Computed values

Hf3Ir2RhAl3(10-10) (space group #189), slab thickness = 6.2 Å by r2SCAN+rVV10 -> surface energy γ 2.62 J/m^2
MgPd3Cu2(10-10) (space group #164), slab thickness = 11.1 Å by DFT-PBEsol -> surface energy γ 1.85 J/m^2
HfCo6Zn5(010) (space group #65), slab thickness = 12.2 Å by DFT-r2SCAN (remark: doubtful: it includes the strain energy of another functional's geometry) -> surface energy γ 2.04 J/m^2
BaSr3S4(110) (space group #123), slab thickness = 12.2 Å by HISS (remark: doubtful: it includes the strain energy of another functional's geometry) -> surface energy γ 0.38 J/m^2
CaLa2ZrO6 (space group R-3), (10-10) surface, 3.4 Å film by r2SCAN+D3(BJ)-ATM (remark: doubtful: it includes the strain energy of another functional's geometry) -> surface energy γ 1.06 J/m^2
Sc3ZnAl3Si2 (space group P-62m), (10-10) surface, 17.4 Å film by DFT-HSE06 (remark: doubtful: it includes the strain energy of another functional's geometry) -> surface energy γ 1.34 J/m^2
Ba2Se3(010) (space group #2), slab thickness = 4.9 Å by optB88-vdW (remark: doubtful: it includes the strain energy of another functional's geometry) -> surface energy γ 0.60 J/m^2
barium metaniobate (BaNb2O6) (space group #55), (100) slab, slab thickness = 12.1 Å by DFT-PBEsol -> surface energy γ 0.71 J/m^2
SrTaIr2Al (space group I-4m2), (100) surface, 6.3 Å film by vdW-DF-cx (remark: doubtful: it includes the strain energy of another functional's geometry) -> surface energy γ 1.91 J/m^2
ScAg8(100) (space group #139), slab thickness = 8.6 Å by PET-OMat-S (machine-learned potential) -> surface energy γ 0.88 J/m^2
Nb5Ru6Pd (space group Immm), (001) surface, 12.7 Å film by DFT-HSE06 (remark: doubtful: it includes the strain energy of another functional's geometry) -> surface energy γ 2.81 J/m^2
PtAu3(11-20) (space group #166), slab thickness = 4.3 Å by DFT-HSE06 (remark: doubtful: it includes the strain energy of another functional's geometry) -> surface energy γ 1.33 J/m^2
rubidium calcium fluoride (RbCaF3) (space group #127), (101) slab, slab thickness = 14.5 Å by SCAN+rVV10 (remark: doubtful: it includes the strain energy of another functional's geometry) -> surface energy γ 0.81 J/m^2
LaYNi2Ge4 (space group Amm2), (110) surface, 4.4 Å film by r2SCAN+rVV10 (remark: doubtful: it includes the strain energy of another functional's geometry) -> surface energy γ 1.48 J/m^2
InBSb2 (space group P3m1), (11-20) surface, 4.0 Å film by MACE-MPA-0 (machine-learned potential) -> surface energy γ 0.24 J/m^2
NbPtGe (space group Pnma), (001) surface, 11.2 Å film by optB88-vdW (remark: doubtful: it includes the strain energy of another functional's geometry) -> surface energy γ 1.76 J/m^2
CoPt3(11-20) (space group #166), slab thickness = 8.2 Å by MEAM (force field) -> surface energy γ 2.22 J/m^2
MgMn2F6(0001) (space group #148), slab thickness = 5.1 Å by DFT-HSE06 -> surface energy γ 0.09 J/m^2
Pt3Au(110) (space group #123), slab thickness = 7.9 Å by DFT-PBEsol -> surface energy γ 1.95 J/m^2
TiHf2NbO8(010) (space group #65), slab thickness = 10.2 Å by DFT-r2SCAN -> surface energy γ 0.98 J/m^2
CaCu2As2(11-20) (space group #164), slab thickness = 8.0 Å by r2SCAN+SOC (remark: doubtful: it includes the strain energy of another functional's geometry) -> surface energy γ 0.77 J/m^2
Ni2CuSn4(10-11) (space group #166), slab thickness = 3.6 Å by PET-MAD-S 1.6 (machine-learned potential) -> surface energy γ 0.86 J/m^2
SnHg3Se4(100) (space group #121), slab thickness = 6.3 Å by DFT-r2SCAN -> surface energy γ 0.19 J/m^2
HfSnS2(10-10) (space group #166), slab thickness = 10.0 Å by PET-MAD-S 1.6 (machine-learned potential) -> surface energy γ 1.01 J/m^2